Simulation summary

NbSi2 (P6222), interstitial H, most stable site, H next to 2 Si and 2 Nb | DFT (r2SCAN) | H LVM energy (lowest of 3 modes, fixed host): 86 meV | intermediate ħω of the three localized H modes in a rigid host lattice: 137 meV | ħω_max of the three H modes (fixed host): 175 meV